{"formula": "O vacancy near the interface of amorphous Al₂O₃ on monolayer WSe₂", "case": "5.5 Å into the amorphous Al2O3 from interface 2, at a site bonded to 3 Al", "xc": "HISS", "remark": "one site in one model; includes a wider rearrangement of the stack; an unsure charge correction; a lower structure may be missing; the same calculation in HSE06 missed its lab check", "(+2/0) charge transition level above the VBM of monolayer WSe₂ [eV]": 1.66}
{"formula": "vacancy on a W site near the interface of amorphous HfO₂ on monolayer WSe₂", "case": "3.2 Å into the monolayer WSe2 from interface 1, at a site bonded to 6 Se", "xc": "r2SCAN+rVV10", "remark": "one site in one model; a metastable level in HSE06; the carrier is trapped on other atoms nearby; the defect moves or rebonds away from this site; the same calculation in HSE06 missed its lab check", "(+1/0) charge transition level above the VBM of monolayer WSe₂ [eV]": 0.42, "(0/-1) charge transition level above the VBM of monolayer WSe₂ [eV]": 0.26}